Task: estimate the DFT (r2SCAN) result for hydrogen interstitial (H_i) in a-InGaZnO4 quenched at a rate of 3 K/ps (realization no. 3 of the 168-atom cell) (remark: a learned potential made the glass; not checked against measurements; the RPA puts such levels lower in energy; the trap may ionise in a larger cell).
Answer: transition level below conduction band (+1/-1, between each charge's most stable site) -0.80 eV